First-principles data

| Crystal | Case | Functional | Remark | C 1s BE (vs. E_vac of the adsorbate-free surface, one-point calibration to experiment) [eV] |
|---|---|---|---|---|
| hydroxylated (-111) surface of monoclinic HfO2 with 2.3 terminal and 2.3 bridging OH groups per nm² | C atom (bonded to 3 H and Si; C-Si 1.87 Å) of intact adsorbed SiMe2Cl2, surface concentration Γ = 0.76 nm⁻² | r2SCAN ΔSCF on r2SCAN+rVV10 geometries | its lab check passed, but had no case like this; partly dissociated, with a bond stretched by over 18%; at best metastable, as a reacted form is lower | 289.30 |
| amorphous SiO2 bearing 2.1 trimethylsiloxy (OSiMe3) groups and 2.1 OH per nm² | C atom (in C5H8O2; bonded to O and 2 C, and to C of the surface) of reacted acetylacetone (enol) (turned into C6H11O2 (with CH3 from the slab, on Si)), surface concentration Γ = 0.69 nm⁻² | PBEsol ΔSCF on r2SCAN+rVV10 geometries | its lab check passed, but had no case like this; one small patch, and a learned potential made the glass; the surface is metastable, as it has a lower form; other products may be lower | 291.50 |
| H/Si0.5Ge0.5(100)-(2×1) with two H per dimer, one on each atom | C atom (in C4H10AlO; bonded to 3 H and C; one of 2 alike) of the adsorbed product of the step Si-H* + AlMe2(OiPr) → Si-AlMe(OiPr)* + CH4, surface concentration Γ = 0.82 nm⁻² | r2SCAN ΔSCF on r2SCAN+rVV10 geometries | its lab check passed, but had no case like this; one random arrangement of the alloy; the product may have lower forms | 289.28 |
| bare β-Si3N4(10-10) | C atom (in CH3; bonded to 3 H, and to Si of the surface; one of 2 alike) of reacted InMe3 (split into CH3In (on N) and 2 × CH3 (on Si)), coverage 0.76 per nm² | HSE06 ΔSCF on r2SCAN+rVV10 geometries | its lab check passed, but had no case like this; other products may be lower | 290.39 |